Calculated properties

r2SCAN+U+rVV10 predicts that monoclinic VTl2I4Cl2 [C2/m] has a formation enthalpy of -0.77 eV atom⁻¹.
r2SCAN+rVV10 gives NaMnUSe4 [Imma] a formation enthalpy of -1.19 eV atom⁻¹.
r2SCAN gives tetragonal Ga5InZn [P4/mmm] a formation enthalpy of 0.11 eV atom⁻¹.
r2SCAN predicts that triclinic Ra2As6O11 [P1] has a formation enthalpy of -1.77 eV atom⁻¹.
r2SCAN predicts that orthorhombic Ni5Mg [Cmmm] has a formation enthalpy of -0.01 eV atom⁻¹.
r2SCAN predicts that monoclinic Ir3S4 [C2/m] has a formation enthalpy of -0.47 eV atom⁻¹.
r2SCAN+U+rVV10 predicts that KNiBr3 [Pnma] has a formation enthalpy of -1.19 eV atom⁻¹.
r2SCAN gives orthorhombic AlFeMn2 [Pmm2] a formation enthalpy of -0.14 eV atom⁻¹.
r2SCAN gives NiPd2Sn8 [P-1] a formation enthalpy of -0.11 eV atom⁻¹.
r2SCAN gives MgHfZr2 [R-3m] a formation enthalpy of 0.06 eV atom⁻¹.
r2SCAN+rVV10 predicts that orthorhombic TaSr3P3O [Pnma] has a formation enthalpy of -1.72 eV atom⁻¹.
r2SCAN+rVV10 gives Na2(NH3)3BC3N3 [Cmc21] a formation enthalpy of -0.31 eV atom⁻¹.
r2SCAN+rVV10 predicts that triclinic UPCl10 [P-1] has a formation enthalpy of -1.48 eV atom⁻¹.
r2SCAN predicts that cubic RhSBr [F-43m] has a formation enthalpy of -0.60 eV atom⁻¹.
r2SCAN+rVV10 predicts that monoclinic Bi2Au3Sb2 [C2/m] has a formation enthalpy of 0.02 eV atom⁻¹.
r2SCAN+rVV10 gives C11H10CuN4O5 [P-1] a formation enthalpy of -0.37 eV atom⁻¹.
r2SCAN+rVV10 predicts that tetragonal Ba2HBr2F [P-4m2] has a formation enthalpy of -2.59 eV atom⁻¹.
r2SCAN predicts that monoclinic TaSn6OF15 [Cc] has a formation enthalpy of -2.63 eV atom⁻¹.
r2SCAN predicts that Sc3Ag2Zn [P4/mmm] has a formation enthalpy of -0.32 eV atom⁻¹.
r2SCAN predicts that triclinic TlHSeO3 [P-1] has a formation enthalpy of -0.91 eV atom⁻¹.
r2SCAN predicts that monoclinic Sc5S2 [C2/c] has a formation enthalpy of -1.12 eV atom⁻¹.
r2SCAN+rVV10 predicts that rhombohedral Bi3Mg3Ca [R-3] has a formation enthalpy of -0.47 eV atom⁻¹.
r2SCAN predicts that tetragonal Ni4La2Ge3P [P4mm] has a formation enthalpy of -0.80 eV atom⁻¹.
r2SCAN+U+rVV10 gives K2MoBr6 [I4/m] a formation enthalpy of -1.29 eV atom⁻¹.